First-principles data

crystal, symmetry, theory, net spin moment [μB/atom]
tetragonal V2Ga, #129, r2SCAN meta-GGA, 0.35
orthorhombic Ta2Te2O11, #44, r2SCAN meta-GGA, 0.00
rhombohedral SrCa2WO6, #146, HSE06 hybrid DFT, 0.00
orthorhombic Mo2GeB2, #59, r2SCAN meta-GGA, 0.00